Relaxed structures from a DFT study of interstitial Be at the Ga core of the 30° Shockley partial in GaSb (F-43m)

They can include metastable forms and reference structures, such as a clean host or a free molecule. Learned potentials proposed many of the starting structures, and made any amorphous part.

The defect in the perfect supercell (BeGa288Sb288, charge +2), relaxed in r2SCAN:
577
Lattice="22.5373 -21.2484 0 22.5373 21.2484 0 0 0 17.3492" pbc="T T T"
Sb 22.537 -18.594 0
Ga 25.041 -17.714 0.002
Sb 17.528 -15.051 0
Sb 25.034 -15.056 0.001
Ga 20.031 -14.167 0.001
Ga 27.537 -14.18 0.013
Sb 12.52 -11.51 0
Sb 20.027 -11.511 0.001
Ga 30.017 -10.66 0.049
Ga 15.023 -10.624 0
Ga 22.527 -10.623 0.004
Sb 15.023 -7.969 0
Sb 22.527 -7.968 -0.001
Ga 10.018 -7.086 0
Ga 17.524 -7.082 0.001
Ga 25.022 -7.068 0
Ga 32.58 -7.041 0.047
Sb 10.017 -4.43 0
Sb 17.525 -4.426 0
Sb 25.03 -4.418 -0.001
Sb 40.071 -4.424 0.002
Ga 5.011 -3.546 0
Ga 12.519 -3.545 0
Ga 20.025 -3.538 0.001
Ga 27.526 -3.528 0.001
Ga 35.069 -3.527 0.013
Sb 5.009 -0.889 0
Sb 12.52 -0.888 0.001
Sb 20.029 -0.883 0.001
Sb 27.543 -0.876 0
Sb 35.06 -0.876 0.001
Sb 42.573 -0.885 0
Ga 0.004 -0.002 0
Ga 7.513 -0.009 0
Ga 15.023 -0.004 0
Ga 22.531 0.005 0.001
Ga 30.046 0.009 0.004
Ga 37.569 0.005 0.002
Sb 7.511 2.651 0.002
Sb 15.026 2.653 0.001
Sb 22.536 2.659 0.001
Sb 30.05 2.662 0.001
Sb 37.564 2.659 0
Ga 17.53 3.538 0.001
Ga 25.04 3.544 0.001
Ga 32.555 3.545 0.001
Ga 40.069 3.542 0
Sb 10.027 6.196 0.018
Sb 17.534 6.194 0.002
Sb 25.043 6.198 0.001
Sb 32.555 6.199 0
Ga 12.536 7.07 -0.002
Ga 20.038 7.082 0.001
Ga 27.547 7.083 0
Ga 35.059 7.083 0
Sb 12.534 9.73 0.025
Sb 20.038 9.737 0.001
Sb 27.547 9.738 0
Ga 15.043 10.615 -0.001
Ga 22.543 10.624 0
Ga 30.052 10.623 0
Sb 15.03 13.271 0.018
Sb 22.541 13.279 0.001
Sb 30.051 13.278 0
Ga 25.046 14.164 0
Sb 25.044 16.82 0
Ga 20.043 17.709 0
Ga 21.286 -17.709 2.169
Sb 21.282 -15.053 2.169
Sb 28.792 -15.06 2.175
Ga 16.277 -14.165 2.169
Ga 23.784 -14.171 2.172
Sb 16.275 -11.51 2.169
Sb 23.781 -11.514 2.169
Sb 31.318 -11.518 2.19
Ga 11.269 -10.626 2.169
Ga 18.777 -10.623 2.17
Ga 26.282 -10.633 2.181
Sb 11.269 -7.97 2.169
Sb 18.778 -7.968 2.169
Sb 26.275 -7.977 2.161
Sb 33.82 -7.979 2.189
Ga 13.772 -7.084 2.17
Ga 21.278 -7.078 2.17
Ga 36.32 -7.068 2.18
Ga 28.749 -7.048 2.246
Sb 6.261 -4.43 2.169
Sb 13.771 -4.428 2.169
Sb 21.279 -4.424 2.169
Sb 28.801 -4.406 2.161
Sb 36.317 -4.419 2.175
Ga 8.765 -3.547 2.169
Ga 16.273 -3.542 2.169
Ga 23.778 -3.533 2.171
Ga 31.308 -3.528 2.181
Ga 38.825 -3.535 2.171
Sb 1.253 -0.888 2.169
Sb 8.764 -0.89 2.169
Sb 16.275 -0.886 2.169
Sb 23.785 -0.88 2.169
Sb 31.304 -0.876 2.169
Sb 38.818 -0.882 2.17
Ga 3.757 -0.006 2.169
Ga 11.266 -0.004 2.167
Ga 18.777 0 2.17
Ga 26.287 0.005 2.17
Ga 33.81 0.008 2.172
Ga 41.324 0.002 2.169
Sb 3.754 2.651 2.17
Sb 11.268 2.655 2.169
Sb 18.781 2.656 2.17
Sb 26.293 2.659 2.169
Sb 33.808 2.661 2.169
Sb 41.319 2.656 2.169
Ga 6.257 3.529 2.171
Ga 13.773 3.535 2.168
Ga 21.284 3.542 2.17
Ga 28.797 3.545 2.17
Ga 36.313 3.544 2.169
Sb 13.778 6.194 2.173
Sb 21.287 6.197 2.17
Sb 28.799 6.199 2.169
Sb 36.311 6.198 2.169
Ga 8.754 7.07 2.179
Ga 16.283 7.078 2.17
Ga 23.792 7.082 2.17
Ga 31.303 7.083 2.169
Sb 16.282 9.735 2.173
Sb 23.792 9.738 2.169
Sb 31.303 9.738 2.169
Ga 11.279 10.618 2.186
Ga 18.788 10.624 2.168
Ga 26.297 10.623 2.169
Sb 18.782 13.279 2.169
Sb 26.295 13.278 2.169
Ga 21.289 14.166 2.167
Ga 28.8 14.163 2.169
Sb 21.289 16.821 2.169
Ga 23.794 17.705 2.168
Sb 22.536 -18.595 4.338
Ga 25.04 -17.713 4.338
Sb 17.528 -15.051 4.338
Sb 25.036 -15.056 4.338
Ga 20.031 -14.166 4.338
Ga 27.537 -14.176 4.342
Sb 12.521 -11.51 4.338
Sb 20.03 -11.511 4.337
Sb 27.539 -11.518 4.342
Ga 15.024 -10.624 4.338
Ga 22.531 -10.624 4.339
Ga 30.036 -10.634 4.347
Sb 15.025 -7.969 4.338
Sb 22.535 -7.969 4.335
Sb 30.064 -7.978 4.348
Ga 10.017 -7.086 4.338
Ga 17.527 -7.082 4.338
Ga 25.034 -7.074 4.342
Ga 32.559 -7.066 4.346
Sb 10.016 -4.43 4.338
Sb 17.526 -4.426 4.338
Sb 25.036 -4.422 4.336
Sb 32.561 -4.417 4.342
Sb 40.072 -4.425 4.339
Ga 5.01 -3.546 4.337
Ga 12.518 -3.543 4.337
Ga 20.027 -3.539 4.338
Ga 27.536 -3.537 4.342
Ga 35.066 -3.529 4.342
Sb 5.008 -0.89 4.338
Sb 12.519 -0.886 4.337
Sb 20.03 -0.884 4.338
Sb 27.546 -0.882 4.335
Sb 35.062 -0.878 4.338
Sb 42.573 -0.885 4.338
Ga 0.003 -0.002 4.337
Ga 7.512 -0.008 4.338
Ga 15.022 -0.003 4.337
Ga 22.532 0.003 4.339
Ga 30.049 0.006 4.339
Ga 37.568 0.005 4.338
Sb 7.511 2.649 4.339
Sb 15.025 2.654 4.338
Sb 22.537 2.658 4.338
Sb 30.051 2.659 4.337
Sb 37.564 2.659 4.338
Ga 10.013 3.533 4.338
Ga 17.528 3.539 4.338
Ga 25.041 3.541 4.339
Ga 32.555 3.545 4.338
Ga 40.069 3.542 4.338
Sb 10.018 6.192 4.34
Sb 17.531 6.196 4.339
Sb 25.043 6.197 4.338
Sb 32.555 6.199 4.337
Ga 12.521 7.074 4.339
Ga 20.036 7.082 4.338
Ga 27.547 7.083 4.338
Ga 35.059 7.083 4.337
Sb 12.53 9.732 4.348
Sb 20.036 9.738 4.338
Sb 27.547 9.738 4.338
Ga 15.033 10.626 4.339
Ga 22.541 10.624 4.337
Ga 30.051 10.623 4.338
Sb 15.031 13.28 4.341
Sb 22.538 13.279 4.337
Sb 30.05 13.278 4.338
Ga 17.537 14.17 4.338
Ga 25.043 14.164 4.337
Sb 25.043 16.819 4.337
Ga 20.04 17.709 4.337
Ga 21.286 -17.709 6.506
Sb 21.282 -15.053 6.506
Sb 28.795 -15.059 6.506
Ga 16.277 -14.165 6.506
Ga 23.784 -14.169 6.506
Sb 16.276 -11.51 6.506
Sb 23.783 -11.513 6.506
Sb 31.305 -11.517 6.506
Ga 11.269 -10.625 6.506
Ga 18.779 -10.624 6.506
Ga 26.282 -10.625 6.506
Sb 11.269 -7.97 6.506
Sb 18.782 -7.968 6.506
Sb 26.289 -7.97 6.505
Sb 33.814 -7.968 6.505
Ga 13.771 -7.083 6.506
Ga 21.285 -7.08 6.506
Ga 28.782 -7.071 6.506
Ga 36.318 -7.075 6.506
Sb 6.26 -4.43 6.506
Sb 13.77 -4.426 6.506
Sb 21.282 -4.426 6.506
Sb 28.799 -4.421 6.506
Sb 36.317 -4.422 6.506
Ga 8.764 -3.547 6.506
Ga 16.273 -3.541 6.506
Ga 23.781 -3.536 6.506
Ga 31.3 -3.529 6.506
Ga 38.823 -3.535 6.506
Sb 1.253 -0.888 6.506
Sb 8.763 -0.89 6.506
Sb 16.274 -0.885 6.506
Sb 23.788 -0.882 6.506
Sb 31.304 -0.878 6.506
Sb 38.818 -0.882 6.506
Ga 3.757 -0.006 6.506
Ga 11.266 -0.005 6.506
Ga 18.777 0.001 6.506
Ga 26.291 -0.001 6.506
Ga 33.809 0.008 6.506
Ga 41.324 0.001 6.506
Sb 3.754 2.651 6.506
Sb 11.268 2.653 6.505
Sb 18.78 2.656 6.506
Sb 26.295 2.655 6.506
Sb 33.808 2.661 6.506
Sb 41.319 2.656 6.506
Ga 6.257 3.532 6.506
Ga 13.771 3.535 6.506
Ga 21.283 3.542 6.506
Ga 28.798 3.543 6.506
Ga 36.313 3.545 6.506
Sb 13.775 6.192 6.506
Sb 21.286 6.198 6.506
Sb 28.799 6.197 6.506
Sb 36.311 6.199 6.506
Ga 8.759 7.073 6.505
Ga 16.279 7.081 6.506
Ga 23.791 7.083 6.506
Ga 31.303 7.083 6.506
Sb 16.283 9.737 6.506
Sb 23.791 9.738 6.506
Sb 31.303 9.738 6.506
Ga 11.267 10.625 6.506
Ga 18.788 10.626 6.506
Ga 26.295 10.624 6.506
Sb 18.784 13.28 6.506
Sb 26.293 13.279 6.506
Ga 21.29 14.167 6.506
Ga 28.798 14.163 6.506
Sb 21.288 16.821 6.506
Ga 23.794 17.705 6.506
Sb 22.536 -18.595 8.675
Ga 25.04 -17.713 8.674
Sb 17.529 -15.051 8.675
Sb 25.036 -15.056 8.673
Ga 20.031 -14.166 8.674
Ga 27.537 -14.175 8.669
Sb 12.521 -11.51 8.675
Sb 20.03 -11.511 8.675
Sb 27.539 -11.518 8.67
Ga 15.024 -10.624 8.674
Ga 22.532 -10.624 8.673
Ga 30.036 -10.634 8.665
Sb 15.025 -7.968 8.674
Sb 22.535 -7.969 8.677
Sb 30.064 -7.978 8.664
Ga 10.017 -7.085 8.674
Ga 17.527 -7.082 8.673
Ga 25.034 -7.074 8.669
Ga 32.559 -7.066 8.665
Sb 10.016 -4.429 8.675
Sb 17.526 -4.426 8.674
Sb 25.036 -4.422 8.676
Sb 32.561 -4.417 8.67
Sb 40.072 -4.424 8.674
Ga 5.01 -3.546 8.675
Ga 12.518 -3.543 8.675
Ga 20.027 -3.539 8.673
Ga 27.536 -3.537 8.67
Ga 35.066 -3.529 8.67
Sb 5.008 -0.889 8.675
Sb 12.518 -0.885 8.675
Sb 20.03 -0.884 8.674
Sb 27.547 -0.883 8.678
Sb 35.062 -0.878 8.674
Sb 42.573 -0.885 8.675
Ga 0.003 -0.002 8.675
Ga 7.512 -0.008 8.675
Ga 15.022 -0.002 8.675
Ga 22.532 0.004 8.674
Ga 30.049 0.007 8.673
Ga 37.568 0.006 8.674
Sb 7.511 2.65 8.674
Sb 15.025 2.654 8.674
Sb 22.537 2.658 8.674
Sb 30.051 2.66 8.675
Sb 37.565 2.659 8.675
Ga 10.013 3.533 8.674
Ga 17.528 3.54 8.675
Ga 25.041 3.542 8.674
Ga 32.556 3.545 8.674
Ga 40.069 3.543 8.675
Sb 10.018 6.192 8.67
Sb 17.531 6.196 8.673
Sb 25.043 6.197 8.674
Sb 32.555 6.199 8.675
Ga 12.522 7.075 8.673
Ga 20.036 7.083 8.675
Ga 27.547 7.083 8.674
Ga 35.059 7.084 8.675
Sb 12.53 9.732 8.664
Sb 20.036 9.738 8.675
Sb 27.547 9.738 8.674
Ga 15.034 10.626 8.673
Ga 22.541 10.624 8.675
Ga 30.051 10.623 8.675
Sb 15.03 13.28 8.671
Sb 22.538 13.279 8.675
Sb 30.05 13.278 8.674
Ga 17.536 14.17 8.674
Ga 25.043 14.164 8.675
Sb 25.043 16.82 8.675
Ga 20.04 17.709 8.675
Ga 21.287 -17.709 10.843
Sb 21.282 -15.053 10.843
Sb 28.792 -15.059 10.837
Ga 16.277 -14.165 10.843
Ga 23.784 -14.171 10.84
Sb 16.275 -11.51 10.843
Sb 23.782 -11.514 10.843
Sb 31.318 -11.518 10.822
Ga 11.269 -10.625 10.843
Ga 18.777 -10.623 10.842
Ga 26.283 -10.633 10.831
Sb 11.269 -7.97 10.843
Sb 18.778 -7.968 10.843
Sb 33.82 -7.979 10.822
Ga 13.772 -7.084 10.842
Ga 21.278 -7.078 10.842
Ga 36.32 -7.068 10.833
Ga 28.749 -7.048 10.767
Sb 6.262 -4.429 10.843
Sb 13.771 -4.428 10.843
Sb 21.279 -4.424 10.843
Sb 36.317 -4.418 10.838
Ga 8.765 -3.546 10.844
Ga 16.273 -3.542 10.842
Ga 23.778 -3.533 10.84
Ga 31.308 -3.526 10.831
Ga 38.825 -3.534 10.841
Sb 1.253 -0.888 10.843
Sb 8.765 -0.889 10.843
Sb 16.275 -0.886 10.843
Sb 23.785 -0.88 10.843
Sb 31.304 -0.875 10.843
Sb 38.818 -0.881 10.842
Ga 3.758 -0.006 10.843
Ga 11.267 -0.004 10.845
Ga 18.778 0 10.842
Ga 26.288 0.005 10.842
Ga 33.81 0.009 10.84
Ga 41.325 0.002 10.843
Sb 3.754 2.651 10.842
Sb 11.268 2.656 10.843
Sb 18.781 2.656 10.842
Sb 26.294 2.659 10.843
Sb 33.808 2.661 10.843
Sb 41.32 2.657 10.843
Ga 6.258 3.53 10.841
Ga 13.774 3.536 10.844
Ga 21.284 3.542 10.843
Ga 28.797 3.545 10.842
Ga 36.313 3.545 10.843
Sb 13.778 6.194 10.839
Sb 21.287 6.197 10.842
Sb 28.799 6.199 10.843
Sb 36.311 6.199 10.843
Ga 8.754 7.069 10.831
Ga 16.283 7.079 10.843
Ga 23.792 7.083 10.842
Ga 31.303 7.084 10.843
Sb 16.282 9.735 10.84
Sb 23.792 9.738 10.843
Sb 31.303 9.738 10.843
Ga 11.279 10.618 10.826
Ga 18.788 10.624 10.844
Ga 26.297 10.624 10.843
Sb 18.782 13.279 10.843
Sb 26.296 13.279 10.843
Ga 21.289 14.167 10.845
Ga 28.8 14.163 10.843
Sb 21.289 16.821 10.843
Ga 23.794 17.705 10.844
Sb 26.275 -7.977 10.851
Sb 28.802 -4.406 10.852
Sb 22.537 -18.594 13.012
Ga 25.041 -17.713 13.01
Sb 17.528 -15.051 13.012
Sb 25.034 -15.055 13.011
Ga 20.031 -14.167 13.011
Ga 27.537 -14.179 12.999
Sb 12.52 -11.51 13.012
Sb 20.027 -11.511 13.011
Sb 27.515 -11.519 13.015
Ga 30.019 -10.662 12.965
Ga 15.023 -10.624 13.012
Ga 22.527 -10.623 13.008
Sb 15.023 -7.969 13.012
Sb 22.527 -7.968 13.013
Sb 30.056 -7.972 13.025
Ga 10.018 -7.086 13.012
Ga 17.525 -7.081 13.011
Ga 25.022 -7.068 13.012
Ga 32.58 -7.039 12.965
Sb 10.017 -4.43 13.012
Sb 17.525 -4.426 13.011
Sb 25.03 -4.418 13.013
Sb 32.553 -4.394 13.015
Sb 40.071 -4.424 13.01
Ga 5.012 -3.545 13.012
Ga 12.519 -3.545 13.012
Ga 20.026 -3.538 13.011
Ga 27.526 -3.527 13.012
Ga 35.069 -3.527 13
Sb 5.009 -0.888 13.012
Sb 12.52 -0.887 13.012
Sb 20.029 -0.883 13.012
Sb 27.543 -0.876 13.013
Sb 35.06 -0.876 13.011
Sb 42.573 -0.885 13.012
Ga 0.004 -0.002 13.012
Ga 7.513 -0.009 13.012
Ga 15.023 -0.004 13.012
Ga 22.531 0.005 13.011
Ga 30.047 0.01 13.009
Ga 37.569 0.005 13.01
Sb 7.511 2.651 13.01
Sb 15.027 2.653 13.011
Sb 22.536 2.659 13.012
Sb 30.05 2.662 13.011
Sb 37.564 2.659 13.012
Ga 10.014 3.528 13.015
Ga 17.531 3.538 13.012
Ga 25.04 3.544 13.011
Ga 32.555 3.545 13.011
Ga 40.069 3.542 13.012
Sb 10.027 6.197 12.994
Sb 17.534 6.194 13.01
Sb 25.043 6.198 13.011
Sb 32.555 6.199 13.012
Ga 12.536 7.071 13.013
Ga 20.038 7.082 13.012
Ga 27.547 7.083 13.012
Ga 35.059 7.084 13.012
Sb 12.534 9.731 12.986
Sb 20.038 9.737 13.011
Sb 27.547 9.738 13.012
Ga 15.043 10.615 13.014
Ga 22.544 10.624 13.012
Ga 30.052 10.623 13.012
Sb 15.029 13.271 12.995
Sb 22.541 13.279 13.011
Sb 30.051 13.278 13.012
Ga 17.542 14.172 13.016
Ga 25.046 14.165 13.012
Sb 25.045 16.82 13.012
Ga 20.043 17.709 13.012
Ga 21.285 -17.712 15.181
Sb 21.281 -15.055 15.181
Sb 28.777 -15.052 15.181
Ga 16.277 -14.165 15.181
Ga 23.784 -14.173 15.181
Sb 16.275 -11.51 15.181
Sb 23.77 -11.516 15.181
Sb 31.301 -11.495 15.182
Ga 11.269 -10.625 15.181
Ga 18.777 -10.623 15.181
Ga 26.267 -10.63 15.18
Be 31.308 -8.863 15.18
Sb 11.269 -7.97 15.181
Sb 18.776 -7.968 15.18
Sb 26.264 -7.979 15.18
Sb 33.791 -7.972 15.179
Ga 13.771 -7.084 15.181
Ga 21.275 -7.078 15.18
Ga 28.739 -7.041 15.18
Ga 36.403 -7.048 15.181
Sb 6.262 -4.43 15.181
Sb 13.771 -4.428 15.181
Sb 21.277 -4.424 15.18
Sb 28.799 -4.395 15.181
Sb 36.304 -4.406 15.181
Ga 8.766 -3.547 15.181
Ga 16.273 -3.542 15.18
Ga 23.775 -3.531 15.181
Ga 31.3 -3.513 15.18
Ga 38.829 -3.539 15.181
Sb 1.256 -0.885 15.181
Sb 8.765 -0.89 15.181
Sb 16.275 -0.886 15.18
Sb 23.784 -0.878 15.181
Sb 31.302 -0.865 15.181
Sb 38.814 -0.884 15.181
Ga 3.761 -0.003 15.181
Ga 11.268 -0.008 15.181
Ga 18.778 0 15.181
Ga 26.286 0.008 15.181
Ga 33.812 0.009 15.181
Ga 41.322 -0.002 15.181
Sb 3.756 2.656 15.181
Sb 11.271 2.652 15.181
Sb 18.781 2.656 15.181
Sb 26.293 2.661 15.181
Sb 33.808 2.662 15.181
Sb 41.318 2.654 15.181
Ga 6.264 3.528 15.181
Ga 13.776 3.531 15.18
Ga 21.285 3.542 15.181
Ga 28.797 3.545 15.181
Ga 36.314 3.545 15.181
Sb 13.783 6.191 15.18
Sb 21.288 6.197 15.181
Sb 28.799 6.199 15.181
Sb 36.31 6.199 15.181
Ga 8.764 6.981 15.181
Ga 16.288 7.076 15.181
Ga 23.792 7.083 15.181
Ga 31.303 7.084 15.181
Sb 16.288 9.732 15.181
Sb 23.793 9.738 15.181
Sb 31.303 9.738 15.181
Ga 11.324 10.586 15.18
Ga 18.793 10.624 15.181
Ga 26.297 10.623 15.18
Sb 18.788 13.279 15.181
Sb 26.296 13.279 15.18
Ga 21.295 14.168 15.181
Ga 28.801 14.163 15.181
Sb 21.291 16.822 15.181
Ga 23.797 17.707 15.18
Sb 27.514 -11.519 17.346
Sb 30.055 -7.971 17.337
Sb 32.554 -4.395 17.345
Ga 10.014 3.527 17.346
Ga 17.542 14.172 17.346
